First-principles data

r²SCAN gives rhombohedral Li₄SrAs₂ (#166) a calculated Kane energy of the transition across the least direct gap of 1.56 eV.
r2SCAN+rVV10 gives tetragonal Ag₂HgI₄ a calculated Kane energy of the transition across the least direct gap of 3.15 eV.
r²SCAN gives orthorhombic K₂BiH (#62) a calculated Kane energy of the transition across the least direct gap of 0.00 eV and a calculated height of the onset of absorption above the band gap of 0.20 eV.
r²SCAN predicts that orthorhombic SrHg(SCN)₄ (#23) (gap: HSE06, wavelength: 589, thickness: 500) has a calculated Kane energy of the transition across the least direct gap of 1.00 eV.
r2SCAN+rVV10 predicts that triclinic CsLiBe₂Cl₆ (#1) (gap: G0W0, wavelength: 157, thickness: 500) has a calculated Kane energy of the transition across the least direct gap of 0.03 eV.
r²SCAN predicts that monoclinic CaAc₂HfS₆ (#14) has a calculated Kane energy of the transition across the least direct gap of 0.37 eV.
r²SCAN gives HfZrO2Se2 (R3) (gap: G0W0, wavelength: 589, thickness: 500) a calculated Kane energy of the transition across the least direct gap of 0.02 eV.
r²SCAN gives triclinic Hg₈Sb₃O₄F₁₅ (#1) a calculated Kane energy of the transition across the least direct gap of 2.17 eV.
r2SCAN+rVV10 predicts that ZnAlSbS (R3m) has a calculated Kane energy of the transition across the least direct gap of 0.22 eV.
r²SCAN predicts that tetragonal Rb₂AgAuH₆ (#139) has a calculated Kane energy of the transition across the least direct gap of 4.03 eV.
r2SCAN+rVV10 gives monoclinic Li₁₁Ta₃O₉F₄ (#8) a calculated Kane energy of the transition across the least direct gap of 0.09 eV.
r2SCAN+rVV10 gives hexagonal Ba₃SrTa₂O₉ (#176) (gap: G0W0, wavelength: 233, thickness: 500) a calculated Kane energy of the transition across the least direct gap of 0.00 eV.
r²SCAN gives rhombohedral Li₃Al₂Nb₃O₁₂ (#146) (gap: HSE06, wavelength: 589, thickness: 500) a calculated Kane energy of the transition across the least direct gap of 0.00 eV.
r2SCAN+rVV10 gives KGe3TaO9 (P-6c2) (gap: HSE06, wavelength: 589, thickness: 500) a calculated Kane energy of the transition across the least direct gap of 0.00 eV.
r2SCAN+rVV10 gives rhombohedral Ag₃TeS₃I (#160) a calculated Kane energy of the transition across the least direct gap of 0.57 eV.
r²SCAN predicts that YAH (YAlO₃) has a calculated Kane energy of the transition across the least direct gap of 1.49 eV.
r²SCAN gives triclinic Sb₂O₂ICl (#2) a calculated Kane energy of the transition across the least direct gap of 2.88 eV.
r²SCAN gives triclinic CaCd(SeCN)₄ (#2) (gap: HSE06, wavelength: 589, thickness: 500) a calculated Kane energy of the transition across the least direct gap of 0.12 eV.
r2SCAN+rVV10 predicts that monoclinic Sb₂SiS₂F₆ (#5) has a calculated Kane energy of the transition across the least direct gap of 0.10 eV.
r²SCAN gives CaZnF4 (I41/a) a calculated Kane energy of the transition across the least direct gap of 1.11 eV.
r2SCAN+rVV10 predicts that trigonal AsTeI (#156) (gap: HSE06, wavelength: 589, thickness: 500) has a calculated Kane energy of the transition across the least direct gap of 2.21 eV.
r²SCAN gives monoclinic Cs₂VOF₅ (#8) a calculated Kane energy of the transition across the least direct gap of 0.00 eV.
r2SCAN+rVV10 predicts that rhombohedral RbGeBr₃ (#160) has a calculated Kane energy of the transition across the least direct gap of 3.52 eV and a calculated height of the onset of absorption above the band gap of 0.13 eV.
r²SCAN predicts that orthorhombic ZnGeAsP (#24) has a calculated Kane energy of the transition across the least direct gap of 4.82 eV and a calculated height of the onset of absorption above the band gap of 0.14 eV.
r2SCAN+D4 gives 1T'''-MoS₂ a calculated Kane energy of the transition across the least direct gap of 0.00 eV and a calculated height of the onset of absorption above the band gap of 0.18 eV.
r2SCAN+rVV10 gives orthorhombic Rb₂Hg₃S₄ (#72) a calculated Kane energy of the transition across the least direct gap of 0.00 eV.
r2SCAN+rVV10 predicts that AlOBr (Pmmn) has a calculated Kane energy of the transition across the least direct gap of 4.44 eV.
r2SCAN+rVV10 predicts that Li2GeTe2 (Pmn21) (gap: HSE06, wavelength: 1550, thickness: 500) has a calculated Kane energy of the transition across the least direct gap of 4.04 eV.
r²SCAN predicts that NaCuHfSe3 (Cmcm) (gap: HSE06, wavelength: 589, thickness: 500) has a calculated Kane energy of the transition across the least direct gap of 0.39 eV.
r²SCAN predicts that triclinic K₂Mo₂O₇ (#2) has a calculated Kane energy of the transition across the least direct gap of 0.26 eV.
r²SCAN predicts that MgNiP2 (P21/c) has a calculated Kane energy of the transition across the least direct gap of 1.33 eV and a calculated height of the onset of absorption above the band gap of 0.35 eV.
r2SCAN+rVV10 gives hexagonal HgGa₂Se₂ (#187) a calculated Kane energy of the transition across the least direct gap of 3.94 eV.